According to r2SCAN+rVV10, thiophene adsorbed on TiN(111), with a full layer of O in the places of the next N, and H on one O in three (molecular adsorption, coverage 1.08 nm⁻²) (remark: an idealized termination) has a substrate deformation energy E<sub>def</sub>,sub of 0.01 eV, an energy cost of distorting the adsorbate from its free geometry to its adsorbed geometry of 0.01 eV, a ΔE<sub>int</sub> of the deformed adsorbate and slab of -0.55 eV and a nonlocal vdW term of the adsorption energy of -0.32 eV.

At the RPBE level, the Σ3 (111)[1-10] symmetric tilt CSL boundary in CsCl-type IrAl with Al substituted by Ru (A = 0.62 nm² per solute) (remark: not checked against measurements; the fracture surfaces are metastable) shows a change in Griffith work of interfacial separation per solute atom (Rice-Wang, negative if embrittling), solute kept at the site where cleavage finds it of 0.74 eV.

According to r2SCAN+rVV10, HNEtMe adsorbed on bare Co(0001) (coverage 1.19 per nm², intact) (remark: this method missed its lab check) has an adsorption energy (negative if bound) of -1.25 eV.

According to HSE06, chlorine incorporated on the arsenic sublattice (Cl<sub>As</sub>) in GaAs (ground-state structure at each charge state q) has a relaxation volume in charge state +2 with the Fermi level at the valence band maximum of 12.9 Å^3, a charge-state +2 relaxation volume, Fermi level pinned to the conduction band edge of 50.4 Å^3, a rate of change of the formation energy with equibiaxial tensile strain in (001), charge +2, Fermi level at the top of the valence band of -67 meV/% and a dE_f/dε (uniaxial stress ∥ [110], tensile ε > 0, q = +2, E<sub>F</sub> = E<sub>VBM</sub>) of -33 meV/%.

According to r2SCAN+rVV10, wurtzite-type Al<sub>0.67</sub>Sc<sub>0.33</sub>N with gallium substituted on 16.7% of the cation sites ((0001) thin film under -3% biaxial strain, one quasirandom Al<sub>24</sub>Sc<sub>16</sub>Ga<sub>8</sub>N<sub>48</sub> supercell) (remark: not checked against measurements) has a lattice constant a of 3.172 Å and a lattice parameter c of 5.215 Å.

At the binary-encounter-Bethe (BEB) theory on Hartree-Fock orbitals with an ωB97M-V threshold level, gaseous Mo(C6H6)2 (name: bis(benzene)molybdenum) (remark: not checked against measurements; Hartree-Fock's electronic state may differ from DFT's) shows a total electron-impact ionization cross section Q<sub>ion</sub>(8 eV) of 3.15 Å², a total electron-impact ionization cross section Q<sub>ion</sub>(10 eV) of 5.29 Å², a total electron-impact ionization cross section Q<sub>ion</sub>(12 eV) of 7.79 Å², a total electron-impact ionization cross section Q<sub>ion</sub>(15 eV) of 11.6 Å², a total electron-impact ionization cross section Q<sub>ion</sub>(20 eV) of 18.2 Å² and a total electron-impact ionization cross section Q<sub>ion</sub>(30 eV) of 27.5 Å².

At the r2SCAN on r2SCAN+rVV10 geometries level, a Cl atom (in Cl2Ge; bonded to Ge, and to Ru of the surface) of reacted GeCl4 (split into Cl2Ge (on O and Ru) and 2 × Cl (on Ru)) on Ru(0001)-p(2×2)-O (θ = 1/4, hcp sites) (adsorbate coverage of 0.99 per nm²) (remark: other products may be lower) shows a net Bader charge of the chlorine atom in the ground state of -0.51 e, an atoms-in-molecules (AIM) charge on Cl with the core vacancy present and its charge counted of 0.01 e and a Bader electron gain ΔN of the adsorbate in response to core ionization (overestimates the transferred charge) of 0.65.

At the ωB97M-V/SMD//B3LYP-D4 level, the aqueous cleavage of the Ge-O bond of Ge(GeH3)3-OH (a cluster model of germanium) by F⁻ (3 added explicit waters, c(etchant) = 1 mol/L, along the associative path) (remark: this method missed its lab check) shows a Gibbs energy of activation at 25 °C taken as the largest increase from the reactants or any preceding minimum of 75.0 kJ mol⁻¹, a log10 of the per-bond transition state theory rate in s⁻¹ at 25 °C in 1 M etchant of -0.4 and a decimal logarithm of the second-order Eyring rate coefficient per bond in dm³ mol⁻¹ s⁻¹ at 25 °C and infinite dilution of -0.4.

At the r2SCAN+rVV10//rev-vdW-DF2 level, bond cleavage in MoOCl<sub>4</sub>* yielding MoOCl<sub>3</sub>* and Cl* on the Mo/N-terminated (001) facet of β-phase Mo<sub>2</sub>N (remark: this method puts whole depositions too far uphill) shows an energy of reaction with all species adsorbed separately of -1.00 eV.

At the rev-vdW-DF2//r2SCAN+rVV10 level, SiF<sub>4</sub> on the 2×1 reconstructed Si(100) surface terminated by one F per dimer atom (molecular adsorption, coverage 0.85 nm⁻²) (remark: not checked against measurements) shows an adsorption energy (negative if bound) of -0.28 eV.

At the LC-ωPBE-D3(BJ)/SMD//B3LYP-D4 level, the aqueous oxidation of the Si-H bond of Si(SiH3)3-H (a cluster model of silicon) by H2O2 with F⁻ (3 further explicit waters, etchant at 1 mol/L, its parts already together, an alternative to the lowest path found, multistep oxidation) (remark: this method missed its lab check) shows a Gibbs energy of activation at 25 °C taken as the largest increase from the reactants or any preceding minimum of 158.2 kJ mol⁻¹.

At the scalar-relativistic LDA level, a two-atom system of uncharged Si and Fe in free space (pair energy minus the sum of the isolated-atom energies, lowest state found) (remark: not checked against measurements) shows a two-body interaction energy at 1.1 Å separation of 30.26 eV, a two-body interaction energy at 1.2 Å separation of 18.08 eV, a two-body interaction energy at 1.3 Å separation of 10.03 eV, a two-body interaction energy at 1.4 Å separation of 4.775 eV, a two-body interaction energy at 1.5 Å separation of 1.315 eV and a two-body interaction energy at 1.6 Å separation of -0.995 eV.

At the scalar-relativistic r2SCAN level, a two-atom system of uncharged C and O in free space (best candidate found for the electronic ground state) shows an E<sub>HOMO</sub> at R = 0.6 Å of -7.61 eV, an E<sub>HOMO</sub> at R = 0.7 Å of -8.07 eV, an E<sub>HOMO</sub> at R = 0.8 Å of -8.47 eV, an E<sub>HOMO</sub> at R = 0.9 Å of -8.82 eV and an E<sub>HOMO</sub> at R = 1 Å of -9.13 eV.

At the r²SCAN level, an In atom (bonded to 5 O at 2.08 to 2.26 Å) in a-InZnO (In:Zn = 2:1) (melt-quench model no. 2, without defects) (remark: such values missed their lab check, which had only other elements; a learned potential made the glass) shows a ¹¹⁵In NMR quadrupolar coupling parameter C_Q of 131 MHz and a quadrupolar asymmetry of 0.70.

At the dielectric-dependent range-separated hybrid r2SCAN level, the cross-layer V_Te–N_Te complex in freestanding single-layer 2H-MoTe<sub>2</sub> (remark: the defect holds the carrier little better than the perfect sheet does; such values missed their lab check) shows a (-/2-) thermodynamic transition level above the valence band edge of 2.16 eV, a (-/2-) thermodynamic transition level below the conduction band edge of -0.26 eV and a vacuum-referenced (-1/-2) charge transition level of -3.24 eV.

At the r²SCAN level, oxygen vacancy with 2 incorporated hydrogen atoms near the interface of amorphous Al<sub>2</sub>O<sub>3</sub> on amorphous InGaZnO<sub>4</sub> (a-Al<sub>2</sub>O<sub>3</sub> side of interface 2, d = 0.4 Å) (remark: one site in one model; shallow levels aren't counted; the passivant doesn't stay bonded at the defect; includes a wider rearrangement of the stack) shows a charge state stable throughout the band gap of amorphous InGaZnO<sub>4</sub> of 4 e.

At the r2SCAN on r2SCAN+rVV10 geometries level, a freestanding ZnO thin film with (11-20) orientation and 10 cation layers derived from the wurtzite structure (P63mc) (each face with 1 extra O in peroxide form per 29 Å² surface cell) (remark: not checked against measurements) shows a surface energy σ (mean of both faces, relative to the crystal and free O2 at 0 K) of 1.69 J/m^2, an energy relative to bulk wurtzite (P63mc) and isolated O<sub>2</sub> at 0 K of 306.9 meV per cation, a chemisorption energy per O from O<sub>2</sub> as a peroxo species on the bare film (negative when favoured) of 0.953 eV and a magnitude of the vacuum-level step across the film of 0.00 eV.

At the PBEsol level, randomly placed Sc vacancies in Al3Sc (space group Pm-3m) (2.9 per 100 lattice sites, or 12% of the Sc sites) shows a N(E<sub>F</sub>) of 0.33 states/(eV atom).

At the HSE06 level, nitrogen incorporated on the oxygen sublattice (N<sub>O</sub>) in rutile SnO<sub>2</sub> (space group P4<sub>2</sub>/mnm, #136) (charge 0, spin 1/2, about C2v symmetry, nucleus: Sn with 5 O at 2.05 to 2.08 Å and 1 N at 2.11 Å, 2.11 Å from the atom with the most spin, mean of 2 alike) (remark: the isotropic part lacks core polarization) shows an isotropic ¹¹⁹Sn hyperfine coupling constant A<sub>iso</sub> of 350 MHz and an anisotropic ¹¹⁹Sn hyperfine coupling constant b (A∥ = a + 2b) of 10.1 MHz.

At the ωB97M-V/SMD//B3LYP-D4 level, the breaking of the Si-O bond in a cluster model of SiO<sub>2</sub>, Si(OSiH<sub>3</sub>)<sub>2</sub>F-OSiH<sub>3</sub>, on reaction with NH<sub>2</sub>O⁻ in the aqueous phase (plus 3 explicit H2O, etchant conc. 1 M, proceeding associatively on a path other than the lowest found) (remark: this method missed its lab check) shows a Gibbs energy of activation at 25 °C taken as the largest increase from the reactants or any preceding minimum of 60.0 kJ mol⁻¹.

At the optB88-vdW//rev-vdW-DF2 level, CH(ads) → C(ads) + H(ads) on W(110) (remark: not checked against measurements) shows an energy of reaction with all species adsorbed separately of 0.17 eV.

At the RPBE on PBEsol geometries level, He interstitial at the (1/2)⟨110⟩ dislocation of 60° character in Ir (space group Fm-3m, #225) (b = 1/2⟨110⟩, line direction ⟨110⟩, slip plane (111), defect spacing of 8.1 Å along the line) (remark: the same calculation in r2SCAN missed its lab check in other metals) shows a binding energy to the dislocation (positive = attractive) of 2.88 eV.

At the r²SCAN level, C on O's site next to Sn on Ga's site in beta-Ga2O3 (space group C2/m) (charge +1, at a 3-fold site of O and a 6-fold site of Ga, Cs symmetry, atom: the defect's C, with 1 O, 2 Ga and 1 Sn as neighbours) shows a largest wavenumber from the one-atom partial Hessian (rest of the lattice frozen) of 809 cm-1, an Einstein wavenumber along the intermediate principal axis (all other atoms fixed) of 759 cm-1 and a lowest vibrational wavenumber from the single-atom partial Hessian (all other atoms frozen) of 614 cm-1.

According to r²SCAN, an O atom (bonded to 3 In and 1 Ga at 1.94 to 2.33 Å) in a-In–Ga–Zn–O with cation ratio In:Ga:Zn = 2:1:1 (melt-quench model no. 2, without defects) (remark: such values missed their lab check; a learned potential made the glass) has a ¹⁷O quadrupole coupling C_Q (eQV_zz/h) of -1.39 MHz and a quadrupolar asymmetry of 0.80.